Simulation summary

When hexagonal BaPdO3 [P63mc, no. 186] is calculated with HSE06, the theoretical band gap is 3.33 eV.